(111)-oriented CoSi₂ with a bare surface ending in the atomic planes Si, Co, Si, C atom (bonded to 3 C and O) of intact adsorbed tBuOH, coverage 0.91 per nm² | PBEsol ΔSCF on r2SCAN+rVV10 geometries (remark: its lab check passed, but had no case like this) | C 1s core-level binding energy relative to EF (calibrated against one experimental peak) 286.98 eV
clean GaN(10-10), C atom (in C6H16NSi; bonded to 3 H and C; C-C 1.53 Å) of reacted SiH3(NiPr2) (split into C6H16NSi (on Ga and N) and H (on Ga)), coverage 1.01 per nm² | PBEsol ΔSCF on r2SCAN+rVV10 geometries (remark: its lab check passed, but had no case like this; other products may be lower) | C 1s core ionization energy (relative to the vacuum level of the surface with no adsorbate, calibrated using one experimental peak) 289.76 eV
(101)-oriented α-cristobalite SiO₂ with a single-silanol surface concentration of 4.9 × 10¹⁴ cm⁻², C atom (in CHCoO2; bonded to H, 2 O and Co) of the adsorbed product of the step O-Co(C5H5)* + HCOOH → O-Co(O2CH)* + CpH (earlier: CoCp2 binds at O-H and loses Cp as CpH), coverage 0.61 per nm² | HSE06 ΔSCF on r2SCAN+rVV10 geometries (remark: its lab check passed, but had no case like this; the product may have lower forms; less sure, as electrons probably drifted into a level that the hole pulls down) | C 1s core ionization energy (relative to the vacuum level of the surface with no adsorbate, calibrated using one experimental peak) 294.90 eV
ZrO₂(-111) (monoclinic, clean surface), C atom (bonded to 3 H and N; one of 3 alike) of intact adsorbed NMe3, coverage 0.75 per nm² | PBEsol ΔSCF on r2SCAN+rVV10 geometries (remark: its lab check passed, but had no case like this) | C 1s core ionization energy (relative to the vacuum level of the surface with no adsorbate, calibrated using one experimental peak) 291.07 eV
bare W(110) slab, C atom (bonded to 3 H and C) of intact adsorbed RuCpEt(CO)2, coverage 0.88 per nm² | r2SCAN ΔSCF on r2SCAN+rVV10 geometries (remark: its lab check passed, but had no case like this) | C 1s core-level binding energy relative to EF (calibrated against one experimental peak) 284.56 eV
bare Ru(0001) slab, C atom (bonded to H, 2 C and Hf; C-C 1.43 to 1.46 Å, C-Hf 2.38 Å) of intact adsorbed Hf(MeCp)2Me(OMe), coverage 0.63 per nm² | PBEsol ΔSCF on r2SCAN+rVV10 geometries (remark: its lab check passed, but had no case like this; partly dissociated, with a bond stretched by over 18%; at best metastable, as a reacted form is lower) | C 1s core-level binding energy relative to EF (calibrated against one experimental peak) 284.03 eV
clean (111) facet of bixbyite-structured Y₂O₃, C atom (in C2H5O; bonded to 3 H and C) of reacted EtOH (split into C2H5O (on Y) and H (on O)), coverage 0.52 per nm² | r2SCAN ΔSCF on r2SCAN+rVV10 geometries (remark: its lab check passed, but had no case like this; other products may be lower) | C 1s core ionization energy (relative to the vacuum level of the surface with no adsorbate, calibrated using one experimental peak) 290.19 eV
fluorinated hexagonal (wurtzite) ZnO(10-10) with a surface F density of 11.9 nm⁻², C atom (in C5H7O2; bonded to H and 2 C) of reacted acetylacetone (enol) (split into C5H7O2 (on Zn) and H (on O)), coverage 0.75 per nm² | HSE06 ΔSCF on r2SCAN+rVV10 geometries (remark: its lab check passed, but had no case like this; the surface is metastable, as it has a lower form; other products may be lower) | C 1s core ionization energy (relative to the vacuum level of the surface with no adsorbate, calibrated using one experimental peak) 290.57 eV